Simulation summary

In the lab, WSi2 (I4/mmm) shows a work function of 4.62 eV. According to r²SCAN, tetragonal tungsten silicide(103) (I4/mmm, No. 139) has an electron work function of 4.5 eV.
As measured, Mg3TeO6 (R-3) has a density of 4.45 g/cm³ (single crystal, X-ray density, X-ray diffraction). At the r²SCAN level, rhombohedral Mg3TeO6 (magnesium orthotellurate) (R-3, No. 148) shows a calculated density of 4.47 g/cm^3, an E_compound − E_competing phases of -49 meV atom⁻¹ and an atomisation energy per atom of 4.78 eV atom⁻¹.
According to PBEsol, hexagonal Zr4SnC3 (P63/mmc, No. 194) has a calculated density of 7.11 g/cm^3, an E_compound − E_competing phases of 0 meV atom⁻¹ and a DOS(E_F) of 0.30 per eV per atom.
At the r²SCAN level, hexagonal ScWCN (P63mc, No. 186) shows a formation enthalpy of -1.0 eV atom⁻¹.
At the r²SCAN level, tetragonal FePtAl2 (P4/mmm, No. 123) shows a net magnetization of 0.0 μB per atom.
In experiments on KRuO4 (I41/a), the density is 3.32 g/cm³. According to r²SCAN, KRuO4 (I41/a) has a calculated density of 3.37 g/cm^3, an E_compound − E_competing phases of -17 meV atom⁻¹ and an atomisation energy per atom of 4.31 eV atom⁻¹.
At the r2SCAN+rVV10 level, Mg29Ga2Te32 (P-42m) shows a calculated density of 3.88 g/cm^3, an E_compound − E_competing phases of 26 meV atom⁻¹ and an atomisation energy per atom of 3.16 eV atom⁻¹.
According to r²SCAN, orthorhombic MnTi7O16 (Pmm2, No. 25) has a bulk modulus of 197 GPa.
At the r²SCAN level, trigonal ScZr19Sb12N3Br (P312, No. 149) shows a shear modulus G of 57 GPa and a modulus of elasticity in tension of 146 GPa.
According to r²SCAN, LaAc2GaN3 (R-3m) has a calculated density of 7.53 g/cm^3, an E_compound − E_competing phases of 33 meV atom⁻¹, an atomisation energy per atom of 5.25 eV atom⁻¹ and a DOS(E_F) of 0.06 per eV per atom.
According to r²SCAN, a neutral vacancy on the O sublattice (VO) in tetragonal SrAcMgAsO6 (P4/nmm, No. 129) has a change in total cell magnetization due to one vacancy of 0.00 μB.
According to r²SCAN, rhombohedral Pd4VMo7N6 (R3m, No. 160) has a computed band gap E_g of 0.0 eV.